Simulation summary

At the binary-encounter-Bethe (BEB) theory on Hartree-Fock orbitals with an ωB97M-V threshold level, gaseous YCl2(OMe) (name: dichloro(methoxo)yttrium) (remark: not checked against measurements; Hartree-Fock's electronic state may differ from DFT's) shows a total electron-impact ionization cross section at 12 eV of 0.173 Å², a total electron-impact ionization cross section at 15 eV of 2.07 Å², a total electron-impact ionization cross section at 20 eV of 5.44 Å², a total electron-impact ionization cross section at 30 eV of 9.88 Å², a total electron-impact ionization cross section at 50 eV of 13.6 Å² and a total electron-impact ionization cross section at 70 eV of 14.4 Å².
According to binary-encounter-Bethe (BEB) theory on Hartree-Fock orbitals with an ωB97M-V threshold, gaseous BMe2(O2CH) (name: (formato)dimethylborane) (remark: not checked against measurements) has a total electron-impact ionization cross section at 12 eV of 0.0962 Å², a total electron-impact ionization cross section at 15 eV of 0.728 Å², a total electron-impact ionization cross section at 20 eV of 3.01 Å², a total electron-impact ionization cross section at 30 eV of 6.88 Å², a total electron-impact ionization cross section at 50 eV of 10.5 Å² and a total electron-impact ionization cross section at 70 eV of 11.5 Å².
According to binary-encounter-Bethe (BEB) theory on Hartree-Fock orbitals with an ωB97M-V threshold, gaseous B(SiCl3)Cl2 (name: dichloro(trichlorosilyl)borane) (remark: not checked against measurements) has a total electron-impact ionization cross section at 12 eV of 0.164 Å², a total electron-impact ionization cross section at 15 eV of 1.58 Å², a total electron-impact ionization cross section at 20 eV of 6.03 Å², a total electron-impact ionization cross section at 30 eV of 12.4 Å², a total electron-impact ionization cross section at 50 eV of 17.6 Å² and a total electron-impact ionization cross section at 70 eV of 18.6 Å².
According to binary-encounter-Bethe (BEB) theory on Hartree-Fock orbitals with an ωB97M-V threshold, gaseous ZrCl3(OSiH3) (name: trichloro(siloxo)zirconium) (remark: not checked against measurements; Hartree-Fock's electronic state may differ from DFT's) has a total electron-impact ionization cross section at 12 eV of 0.0385 Å², a total electron-impact ionization cross section at 15 eV of 1.47 Å², a total electron-impact ionization cross section at 20 eV of 5.75 Å², a total electron-impact ionization cross section at 30 eV of 11.6 Å², a total electron-impact ionization cross section at 50 eV of 16.2 Å² and a total electron-impact ionization cross section at 70 eV of 17.2 Å².
At the binary-encounter-Bethe (BEB) theory on Hartree-Fock orbitals with an ωB97M-V threshold level, gaseous TaCl5(NHMe2) (name: pentachloro(dimethylamine)tantalum) (remark: not checked against measurements; its ionization threshold is unsure; Hartree-Fock's electronic state may differ from DFT's) shows a total electron-impact ionization cross section at 12 eV of 0.173 Å², a total electron-impact ionization cross section at 15 eV of 2.36 Å², a total electron-impact ionization cross section at 20 eV of 8.45 Å², a total electron-impact ionization cross section at 30 eV of 17.1 Å², a total electron-impact ionization cross section at 50 eV of 24.3 Å² and a total electron-impact ionization cross section at 70 eV of 25.9 Å².
According to binary-encounter-Bethe (BEB) theory on Hartree-Fock orbitals with an ωB97M-V threshold, gaseous Si(O)MeF (name: fluoro(methyl)oxosilicon) (remark: not checked against measurements) has a total electron-impact ionization cross section at 12 eV of 0.161 Å², a total electron-impact ionization cross section at 15 eV of 0.689 Å², a total electron-impact ionization cross section at 20 eV of 2.03 Å², a total electron-impact ionization cross section at 30 eV of 4.52 Å², a total electron-impact ionization cross section at 50 eV of 6.89 Å² and a total electron-impact ionization cross section at 70 eV of 7.63 Å².
At the binary-encounter-Bethe (BEB) theory on Hartree-Fock orbitals with an ωB97M-V threshold level, gaseous CoOCl2 (name: dichlorooxocobalt) (remark: not checked against measurements; Hartree-Fock's electronic state may differ from DFT's) shows a total electron-impact ionization cross section at 12 eV of 0.0342 Å², a total electron-impact ionization cross section at 15 eV of 0.747 Å², a total electron-impact ionization cross section at 20 eV of 2.86 Å², a total electron-impact ionization cross section at 30 eV of 5.86 Å², a total electron-impact ionization cross section at 50 eV of 8.59 Å² and a total electron-impact ionization cross section at 70 eV of 9.33 Å².
According to binary-encounter-Bethe (BEB) theory on Hartree-Fock orbitals with an ωB97M-V threshold, gaseous AlClBr2 (name: dibromochloroaluminium) (remark: not checked against measurements) has a total electron-impact ionization cross section at 12 eV of 0.136 Å², a total electron-impact ionization cross section at 15 eV of 1.92 Å², a total electron-impact ionization cross section at 20 eV of 5.47 Å², a total electron-impact ionization cross section at 30 eV of 9.69 Å², a total electron-impact ionization cross section at 50 eV of 12.7 Å² and a total electron-impact ionization cross section at 70 eV of 13.0 Å².
According to binary-encounter-Bethe (BEB) theory on Hartree-Fock orbitals with an ωB97M-V threshold, gaseous CH2=CF (name: 1-fluorovinyl radical) (remark: not checked against measurements; its ionization threshold is unsure) has a total electron-impact ionization cross section at 12 eV of 0.135 Å², a total electron-impact ionization cross section at 15 eV of 0.525 Å², a total electron-impact ionization cross section at 20 eV of 1.26 Å², a total electron-impact ionization cross section at 30 eV of 2.80 Å², a total electron-impact ionization cross section at 50 eV of 4.35 Å² and a total electron-impact ionization cross section at 70 eV of 4.86 Å².
According to binary-encounter-Bethe (BEB) theory on Hartree-Fock orbitals with an ωB97M-V threshold, gaseous H3PO3 (name: phosphonic acid) (remark: not checked against measurements) has a total electron-impact ionization cross section at 12 eV of 0.0658 Å², a total electron-impact ionization cross section at 15 eV of 0.482 Å², a total electron-impact ionization cross section at 20 eV of 1.68 Å², a total electron-impact ionization cross section at 30 eV of 4.09 Å², a total electron-impact ionization cross section at 50 eV of 6.52 Å² and a total electron-impact ionization cross section at 70 eV of 7.39 Å².
At the binary-encounter-Bethe (BEB) theory on Hartree-Fock orbitals with an ωB97M-V threshold level, gaseous TaCl5(PH3) (name: pentachloro(phosphine)tantalum) (remark: not checked against measurements; Hartree-Fock's electronic state may differ from DFT's) shows a total electron-impact ionization cross section at 12 eV of 0.235 Å², a total electron-impact ionization cross section at 15 eV of 2.32 Å², a total electron-impact ionization cross section at 20 eV of 8.07 Å², a total electron-impact ionization cross section at 30 eV of 15.7 Å², a total electron-impact ionization cross section at 50 eV of 21.8 Å² and a total electron-impact ionization cross section at 70 eV of 22.9 Å².
At the binary-encounter-Bethe (BEB) theory on Hartree-Fock orbitals with an ωB97M-V threshold level, gaseous SbCl2(SH) (name: dichloro(sulfanyl)antimony) (remark: not checked against measurements) shows a total electron-impact ionization cross section at 12 eV of 0.505 Å², a total electron-impact ionization cross section at 15 eV of 2.30 Å², a total electron-impact ionization cross section at 20 eV of 5.89 Å², a total electron-impact ionization cross section at 30 eV of 10.4 Å², a total electron-impact ionization cross section at 50 eV of 13.6 Å² and a total electron-impact ionization cross section at 70 eV of 14.0 Å².
According to binary-encounter-Bethe (BEB) theory on Hartree-Fock orbitals with an ωB97M-V threshold, gaseous SbOBr2 (name: dibromooxoantimony) (remark: not checked against measurements; its ionization threshold is unsure) has a total electron-impact ionization cross section at 12 eV of 0.401 Å², a total electron-impact ionization cross section at 15 eV of 2.25 Å², a total electron-impact ionization cross section at 20 eV of 5.39 Å², a total electron-impact ionization cross section at 30 eV of 9.32 Å², a total electron-impact ionization cross section at 50 eV of 12.2 Å² and a total electron-impact ionization cross section at 70 eV of 12.5 Å².
According to binary-encounter-Bethe (BEB) theory on Hartree-Fock orbitals with an ωB97M-V threshold, gaseous WF5(OSiMe3) (name: pentafluoro(trimethylsiloxo)tungsten) (remark: not checked against measurements; Hartree-Fock's electronic state may differ from DFT's) has a total electron-impact ionization cross section at 12 eV of 0.148 Å², a total electron-impact ionization cross section at 15 eV of 0.759 Å², a total electron-impact ionization cross section at 20 eV of 3.54 Å², a total electron-impact ionization cross section at 30 eV of 9.89 Å², a total electron-impact ionization cross section at 50 eV of 16.3 Å² and a total electron-impact ionization cross section at 70 eV of 18.6 Å².
At the binary-encounter-Bethe (BEB) theory on Hartree-Fock orbitals with an ωB97M-V threshold level, gaseous CH3C≡CH (name: propyne) (remark: not checked against measurements) shows a total electron-impact ionization cross section at 12 eV of 0.439 Å², a total electron-impact ionization cross section at 15 eV of 1.19 Å², a total electron-impact ionization cross section at 20 eV of 2.59 Å², a total electron-impact ionization cross section at 30 eV of 4.82 Å², a total electron-impact ionization cross section at 50 eV of 6.68 Å² and a total electron-impact ionization cross section at 70 eV of 7.05 Å².
According to binary-encounter-Bethe (BEB) theory on Hartree-Fock orbitals with an ωB97M-V threshold, gaseous SnCl3(O2CH) (name: trichloro(formato)tin) (remark: not checked against measurements) has a total electron-impact ionization cross section at 12 eV of 0.0296 Å², a total electron-impact ionization cross section at 15 eV of 1.18 Å², a total electron-impact ionization cross section at 20 eV of 4.64 Å², a total electron-impact ionization cross section at 30 eV of 9.83 Å², a total electron-impact ionization cross section at 50 eV of 14.4 Å² and a total electron-impact ionization cross section at 70 eV of 15.6 Å².
At the binary-encounter-Bethe (BEB) theory on Hartree-Fock orbitals with an ωB97M-V threshold level, gaseous HfF4(SMe2) (name: (dimethyl sulfide)tetrafluorohafnium) (remark: not checked against measurements; Hartree-Fock's electronic state may differ from DFT's) shows a total electron-impact ionization cross section at 12 eV of 0.240 Å², a total electron-impact ionization cross section at 15 eV of 0.785 Å², a total electron-impact ionization cross section at 20 eV of 2.99 Å², a total electron-impact ionization cross section at 30 eV of 7.79 Å², a total electron-impact ionization cross section at 50 eV of 12.6 Å² and a total electron-impact ionization cross section at 70 eV of 14.4 Å².
According to binary-encounter-Bethe (BEB) theory on Hartree-Fock orbitals with an ωB97M-V threshold, gaseous SiFBr (name: bromofluorosilylene) (remark: not checked against measurements) has a total electron-impact ionization cross section at 12 eV of 0.329 Å², a total electron-impact ionization cross section at 15 eV of 1.49 Å², a total electron-impact ionization cross section at 20 eV of 3.28 Å², a total electron-impact ionization cross section at 30 eV of 5.67 Å², a total electron-impact ionization cross section at 50 eV of 7.43 Å² and a total electron-impact ionization cross section at 70 eV of 7.70 Å².
At the binary-encounter-Bethe (BEB) theory on Hartree-Fock orbitals with an ωB97M-V threshold level, gaseous ZrCl4(NMe3) (name: tetrachloro(trimethylamine)zirconium) (remark: not checked against measurements; Hartree-Fock's electronic state may differ from DFT's) shows a total electron-impact ionization cross section at 12 eV of 0.364 Å², a total electron-impact ionization cross section at 15 eV of 2.59 Å², a total electron-impact ionization cross section at 20 eV of 8.56 Å², a total electron-impact ionization cross section at 30 eV of 17.0 Å², a total electron-impact ionization cross section at 50 eV of 24.0 Å² and a total electron-impact ionization cross section at 70 eV of 25.5 Å².
According to binary-encounter-Bethe (BEB) theory on Hartree-Fock orbitals with an ωB97M-V threshold, gaseous SnF4(PH3) (name: tetrafluoro(phosphine)tin) (remark: not checked against measurements) has a total electron-impact ionization cross section at 12 eV of 0.00184 Å², a total electron-impact ionization cross section at 15 eV of 0.261 Å², a total electron-impact ionization cross section at 20 eV of 1.55 Å², a total electron-impact ionization cross section at 30 eV of 4.90 Å², a total electron-impact ionization cross section at 50 eV of 8.36 Å² and a total electron-impact ionization cross section at 70 eV of 9.67 Å².
At the binary-encounter-Bethe (BEB) theory on Hartree-Fock orbitals with an ωB97M-V threshold level, gaseous FeOCl2 (name: dichlorooxoiron) (remark: not checked against measurements; its ionization threshold is unsure; Hartree-Fock's electronic state may differ from DFT's) shows a total electron-impact ionization cross section at 12 eV of 0.0393 Å², a total electron-impact ionization cross section at 15 eV of 0.756 Å², a total electron-impact ionization cross section at 20 eV of 2.93 Å², a total electron-impact ionization cross section at 30 eV of 5.97 Å², a total electron-impact ionization cross section at 50 eV of 8.73 Å² and a total electron-impact ionization cross section at 70 eV of 9.45 Å².
According to binary-encounter-Bethe (BEB) theory on Hartree-Fock orbitals with an ωB97M-V threshold, gaseous AlHCl2 (name: dichlorohydridoaluminium) (remark: not checked against measurements) has a total electron-impact ionization cross section at 12 eV of 0.0327 Å², a total electron-impact ionization cross section at 15 eV of 1.11 Å², a total electron-impact ionization cross section at 20 eV of 3.63 Å², a total electron-impact ionization cross section at 30 eV of 6.75 Å², a total electron-impact ionization cross section at 50 eV of 9.04 Å² and a total electron-impact ionization cross section at 70 eV of 9.33 Å².
At the binary-encounter-Bethe (BEB) theory on Hartree-Fock orbitals with an ωB97M-V threshold level, gaseous In(OAc)3 (name: tris(acetato)indium) (remark: not checked against measurements) shows a total electron-impact ionization cross section at 12 eV of 0.184 Å², a total electron-impact ionization cross section at 15 eV of 1.17 Å², a total electron-impact ionization cross section at 20 eV of 4.98 Å², a total electron-impact ionization cross section at 30 eV of 12.3 Å², a total electron-impact ionization cross section at 50 eV of 19.9 Å² and a total electron-impact ionization cross section at 70 eV of 22.6 Å².
At the binary-encounter-Bethe (BEB) theory on Hartree-Fock orbitals with an ωB97M-V threshold level, gaseous SeO(OH)2 (name: dihydroxooxoselenium) (remark: not checked against measurements) shows a total electron-impact ionization cross section at 12 eV of 0.0881 Å², a total electron-impact ionization cross section at 15 eV of 0.470 Å², a total electron-impact ionization cross section at 20 eV of 1.74 Å², a total electron-impact ionization cross section at 30 eV of 4.18 Å², a total electron-impact ionization cross section at 50 eV of 6.62 Å² and a total electron-impact ionization cross section at 70 eV of 7.49 Å².